DFT results

bare Ru(0001), reaction C4H10O3P* + H2 → BuPO3H2 + H* at a full inhibitor layer of butylphosphonic acid (bound by BuPO3H2 → PC4H10O3* + ½ H2; 5.7 per nm²), 1.57 nm² cell by rev-vdW-DF2//r²SCAN+rVV10 (remark: r2SCAN+rVV10 missed its lab check on layers' densities and losses; other bonds change too) => reaction energy between isolated reactants and isolated products 1.03 eV, desorption energy of the gaseous by-product 0.49 eV